Computed values

r2SCAN+rVV10//rev-vdW-DF2 predicts that the reaction Hf(CH3O)(MeCp)2N* + H* → Hf(MeCp)2N* + CH3OH* on Hf/N-terminated HfN(100) (remark: the same calculation in rev-vdW-DF2 missed its lab check; a much lower path may exist) has an activation barrier from the separately adsorbed reactants of 3.00 eV.